rev-vdW-DF2 run on NH2 adsorbed on Mo(110) precovered with 2.7 CH2CHCH2 per nm², 1.12 nm² cell (remark: this method missed its lab check on clean surfaces) finished: energy of formation from NH3(g) and H2(g) = -1.11 eV, adsorption energy penalty vs. the clean surface (positive = weaker binding) = 0.13 eV
LAK on r2SCAN geometries run on amorphous InGaZnO4 quenched at 3 K/ps, O atom (bonded to 1 In, 2 Ga and 1 Zn at 1.90 to 2.39 Å), defect-free, quenched sample 8 (remark: such values missed their lab check; a learned potential made the glass) finished: oxygen-17 quadrupolar coupling C_Q = -1.95 MHz
rev-vdW-DF2//r2SCAN+rVV10 run on AlOF in amorphous form, reaction Al* + pyridine(g) → Al(py)* (py = pyridine) at a top Al atom (originally bonded to 4 F and 2 O), in a rebuilt form of the surface, 1.39 nm² cell (remark: not checked against measurements; a state may be metastable; one site of one small amorphous model) finished: ΔE of ligand uptake = -1.34 eV
scalar-relativistic r2SCAN run on two-atom system of uncharged O and Ar in free space, lowest electronic state found, positive if the Ar end is positive finished: electric dipole moment at an internuclear distance of 0.35 Å = 0.66 D, electric dipole moment at an internuclear distance of 0.4 Å = 1.43 D, electric dipole moment at an internuclear distance of 0.45 Å = -0.31 D, electric dipole moment at an internuclear distance of 0.5 Å = -2.01 D, electric dipole moment at an internuclear distance of 0.6 Å = -3.40 D, electric dipole moment at an internuclear distance of 0.7 Å = -3.28 D
rev-vdW-DF2 run on surface step CH2CO* + O* → CHCO* + OH* on the (10-11) face of ruthenium finished: C-H bond length in the transition state (breaking bond) = 1.40 angstrom, TS H···O distance (bond formation) = 1.32 angstrom, magnitude of the imaginary frequency at the transition state in the rigid-slab approximation = 1563 cm⁻¹, net Bader charge on the adsorbate in the activated complex = -1.39 e, ΔZPE‡ (forward) = -0.19 eV
rev-vdW-DF2 run on SF6 adsorbed on bare Ir(111), coverage 0.98 per nm², reacted: split into SF3 (on Ir) and 3 × F (on Ir), 3 S-F bonds opened (remark: the same calculation in r2SCAN+rVV10 missed its lab check; other products may be lower) finished: adsorption energy of the reacted state relative to the gas-phase molecule (negative if exothermic) = -1.70 eV
r2SCAN+rVV10 run on β-Si3N4(0001) with 6.0 NH2 and 6.0 NH per nm², loss peak (mostly the scissor of NH2 bonded to Si) in the infrared difference spectrum (after less before, reacting groups only, field normal to the surface, 20 cm-1 line width) of the step Mo(CO)6 → Mo(CO)5* + CO, 1.5 nm² cell (remark: such values missed their lab check in r2SCAN+rVV10; the product may have lower forms) finished: vibrational frequency in the harmonic approximation = 1534 cm⁻¹
ωB97X-D3(BJ) run on gaseous Mo(CO)5(PH3)⁺, doublet, cation of: pentacarbonyl(phosphine)molybdenum finished: zero point energy (ZPE) = 1.871 eV
LAK ΔSCF on r2SCAN geometries run on TaN(001)/m-HfO2(001)/TaN(001) MIM structure, Ta atom (bonded to 2 O at 2.07 to 2.11 Å, 4 N at 2.12 to 2.52 Å and 1 Ta at 2.78 Å; bonded to the added O; in the electrode's outer plane) at O on N's site (in the electrode's outer plane) in a stack (remark: atoms' shifts narrowly missed their lab check; one small model of the interface; the stack has a lower, rebuilt form) finished: offset of the solid's Fermi-referenced Ta 4f binding energy from the vacuum-referenced Ta 4f ionization energy of gaseous TaF5 = -11.24 eV, Ta 4f binding energy shift with respect to the average peak position within the electrode without the defect = 0.63 eV
HISS run on peroxo defect of charge +2 arising from hole self-trapping in noncrystalline In-Ga oxide (In:Ga molar ratio 1:1), on atoms within a few Å of an O site at the top of the valence band, originally bonded to In at 2.00 Å, In at 2.04 Å, Fermi level at the conduction band minimum, against the perfect film (remark: a learned potential made the glass; not checked against measurements, and a related check on crystals missed; one site in one model; includes a lasting rearrangement of the glass) finished: E_f (q = +2) = 4.07 eV
r2SCAN run on magnesium monoxide (MgO) (space group #225), (100) facet, 16.8 Å slab, relaxed in the 1×1 cell, cut between atomic planes 2.10 Å apart, with Mg and O outermost on both sides (remark: may be a surface state) finished: energy to raise an electron from the highest filled state to the vacuum level = 5.44 eV
harmonic transition-state theory on RPBE//rev-vdW-DF2 run on reaction Mo((CH3)3CN)2(N(CH3)2)2(NH3)* → Mo((CH3)3CN)2(HN(CH3)2)(N(CH3)2)(NH2)* on Mo/N-terminated β-Mo2N(001) (remark: the program warned about an electronic state; only an estimate, as no saddle converged; further bonds break past the saddle) finished: log10 of the forward rate constant in s⁻¹ at 200 °C = 2.7, log10 of the forward rate constant in s⁻¹ at 300 °C = 4.5, log10 of the forward rate constant in s⁻¹ at 400 °C = 5.7, lg(k_rev/s⁻¹) at 300 °C = 0.3
RPBE on r2SCAN geometries run on Si_Ti substitutional defect in amorphous TiSi, mean over sites (remark: not checked against measurements; a learned potential made the glass; some hops differ from the host atom's; sites were chosen for an easy hop of the host's atom) finished: E_bind to an adjacent Ti vacancy (> 0 for attraction) = -0.22 eV, activation energy of the vacancy hop relative to that of Ti itself (difference in barriers minus vacancy binding) = -0.27 eV
r2SCAN with spin–orbit coupling + Boltzmann transport with a constant mean free path run on LaRu2Si2 (space group I4/mmm), r2SCAN structure (remark: the same calculation in r2SCAN missed its lab check; so anisotropic that a polycrystal's value can lie far from the mean) finished: apparent carrier conc. n_Hall at 295 K (from magnitude of avg. RH) = 2.13 ×10²² cm⁻³, μH/λ at 295 K (mean free path λ in nm) = 1.72 cm²/Vs
r2SCAN on r2SCAN+rVV10 geometries run on F-terminated Si(100)-(2×1) (one F per dimer atom), O atom (bonded to 2 Si of the surface) of reacted N2O (split into N2 (with no bond to the surface) and O (on Si)), coverage 0.85 per nm² (remark: other products may be lower) finished: net Bader charge of the oxygen atom in the ground state = -1.61 e, Bader charge of O with the core hole (hole charge included) = -0.94 e, ΔN_Bader of the adsorbate (core-hole state minus ground state, overestimates charge transfer) = 0.32
dielectric-dependent range-separated hybrid r2SCAN run on substitutional CH3 on the S site in a freestanding 2H-WS2 monolayer finished: most positive stable charge state = 1 e, smallest stable q (signed) = -1 e
r2SCAN run on amorphous In-Ga-Zn oxide (In:Ga:Zn = 2:2:1), O atom (bonded to 3 In and 1 Ga; to 2 In and 1 Ga without the defect; 3.80 Å from the defect) at interstitial H (charge -1; as H on metal; nearest metals In at 1.8 Å, In at 2.1 Å, Ga at 3.3 Å, Zn at 3.4 Å and In at 3.6 Å) (remark: such values missed their lab check; a learned potential made the glass; usually not the lowest form at this charge) finished: oxygen-17 quadrupolar coupling C_Q = 3.40 MHz, EFG tensor asymmetry = 0.87
ωB97M-V//ωB97X-D3(BJ) run on dissociative electron ionisation of an isolated SnF4(C2H4) molecule into SnF3(C2H4)⁺, atomic fluorine and 2 outgoing electrons (remark: not checked against measurements) finished: thermochemical reaction threshold ΔE(0 K) = 12.65 eV
HSE06-D3(BJ)//r2SCAN+rVV10 run on H-terminated Si0.5Ge0.5(100)-(2×1) with one H per dimer atom, etch step (*Ge)(*GeH)(*Si)Si(OH) + H2O(g) → (*GeH)(*Si)Si(OH)2 + *GeH (H2O breaking the Si-Ge back bond), at the Si that starts bonded to O at 1.66, Si at 2.36, Ge at 2.40 and Ge at 2.47 Å, whose 2.40 Å bond breaks, 1.22 nm² cell (remark: not checked against measurements; one random arrangement of the alloy) finished: reactant adsorption energy (negative if bound) = -0.49 eV, product energy relative to the separated reactants = -0.05 eV, reaction energy ΔE at the best site identified (product minus isolated reactants) = -0.10 eV
PBEsol (partly with r2SCAN force constants) + T-matrix and Boltzmann transport run on tetragonal rutile tin(IV) oxide, titanium substitutional on tin (Ti_Sn), neutral, 1e20 defects/cm³ (remark: the same calculation in r2SCAN missed its lab check) finished: avg. phonon-defect scattering rate (ΔIFC only, f = 1.5 THz) = 0.11 ns⁻¹, avg. phonon-defect scattering rate (ΔIFC only, f = 2 THz) = 0.71 ns⁻¹, avg. phonon-defect scattering rate (ΔIFC only, f = 3 THz) = 36 ns⁻¹, avg. phonon-defect scattering rate (ΔIFC only, f = 4 THz) = 27 ns⁻¹, avg. phonon-defect scattering rate (ΔIFC only, f = 6 THz) = 18 ns⁻¹, avg. phonon-defect scattering rate (ΔIFC only, f = 8 THz) = 68 ns⁻¹
transition-state theory on rev-vdW-DF2//r2SCAN+rVV10 run on bare Cu(111), reaction HfCp(NMe2)3 → Hf(C5H5)(NMe2)2* + NMe2* (HfCp(NMe2)3 = (cyclopentadienyl)tris(dimethylamido)hafnium) at a full inhibitor layer of butylamine (bound by BuNH2 → C4H10N* + ½ H2; 6.1 per nm²), 1.48 nm² cell, gas at 10 Pa (remark: not checked against measurements; a surface atom is drawn up, over an unknown barrier; an inhibitor lifts off the surface, over an unknown barrier; from a constrained structure, not a true saddle; includes a rearrangement of the surface; with estimated vibrations) finished: log10 of the surface reaction rate constant relative to the adsorbed state, k in s⁻¹, T = 250 °C = -15.4
rev-vdW-DF2 run on reaction Al(C2H5)2(Cp)* → Al(C2H5)(Cp)* + C2H5* on Al/Ir-terminated IrAl(110) (remark: this method puts whole depositions too far uphill) finished: ΔE_rxn (species adsorbed separately) = -0.32 eV
PBEsol (partly with r2SCAN force constants) + T-matrix and Boltzmann transport run on zinc-blende InAs (space group F-43m), Ga on In's site, neutral, 1e20 defects/cm³ (remark: the same calculation in r2SCAN missed its lab check; the host's gap nearly or wholly closes in this functional) finished: lattice thermal conductivity at 300 K with a boundary scattering length of 20 nm = 2.88 W/m-K, lattice thermal conductivity at 300 K with a boundary scattering length of 100 nm = 5.91 W/m-K, lattice thermal conductivity at 300 K with a boundary scattering length of 1000 nm = 11.4 W/m-K
a collision-limit estimate on ωB97M-V//PBE0-D3(BJ) run on gas-phase reaction Ru(CO)3 → Ru(CO)2 + CO (remark: not checked against measurements; a ground state's spin is unsure) finished: upper bound on log10(k∞/s⁻¹) at 200 °C = 1.0, upper bound on log10(k∞/s⁻¹) at 300 °C = 3.9, upper bound on log10(k∞/s⁻¹) at 400 °C = 5.9
optB88-vdW//rev-vdW-DF2 run on the reaction AlF* → Al* + F* on Al-terminated Al3Ti(110) (remark: this method puts whole depositions too far uphill) finished: ΔE_rxn (species adsorbed separately) = 0.32 eV
r2SCAN+rVV10 run on InMe3 adsorbed on hydroxylated bixbyite In2O3(111), with 3.4 bridging OH per nm², coverage 0.56 per nm², intact (remark: at best metastable, as a reacted form is lower in r2SCAN+rVV10) finished: deformation energy of the substrate = 0.13 eV, adsorbate contribution to the deformation energy = 0.26 eV, adsorbate-surface interaction energy relative to the deformed fragments = -1.95 eV, nonlocal dispersion component of E_ads = -0.46 eV
ωB97M-V/SMD//B3LYP-D4 run on third intermediate in the aqueous cleavage of the Si-O bond of SiF3-OSi(OH)3 (a cluster model of SiO2) by HF2⁻ with NH4⁺, 3 further explicit waters, etchant at 1 mol/L, its parts already together, associative path; at this point: adduct finished: Wiberg bond index of the Si–O bond to the leaving group = 0.36, intrinsic atomic orbital partial charge on the central silicon atom = 2.01 e, leaving O atom charge (IAO) = -0.85 e
rev-vdW-DF2 run on SiF3CH3_ads → SiF2CH3_ads + F_ads on silicon-terminated tetragonal MoSi2(112) finished: Si-F bond length in the transition state (breaking bond) = 1.82 angstrom, magnitude of the imaginary frequency at the transition state in the rigid-slab approximation = 153 cm⁻¹, net Bader charge on the adsorbate in the activated complex = -0.42 e, ΔZPE‡ (forward) = -0.04 eV
ωB97M-V//ωB97X-D3(BJ) run on gaseous MgHEt, name: ethylhydridomagnesium finished: ΔE for cation relaxation from the neutral equilibrium structure = -0.57 eV
LAK + defect scattering theory run on OsAl (space group Pm-3m), interstitial Al (remark: not checked against measurements; a host atom left its site as it relaxed; spin-orbit coupling would change it) finished: residual resistivity per atomic percent in the dilute limit = 13.1 μΩ cm per at.%
r2SCAN+rVV10 run on a-SiN:H with 20 at.% H (Si44N62H26 model), one CO molecule, at one cell's bottleneck, in a ring of 9 Si and 9 N atoms, centred 1.26 Å from the nearest atom of the undisturbed glass, closest contact O to H 2.07 Å, at the transition state (remark: the glass is a bond-switching model; for the intact gas, which may also react with the glass) finished: total Bader charge of the molecule = -0.18 e, molecular bond length = 1.158 angstrom, maximum atomic displacement of the glass = 1.11 angstrom, energy cost of deforming the glass = 0.61 eV
PBE0-D3(BJ)//ωB97X-D3(BJ) run on dissociative electron ionisation of an isolated CFClI2 molecule into CFI2⁺, atomic chlorine and 2 outgoing electrons finished: thermochemical reaction threshold ΔE(0 K) = 10.73 eV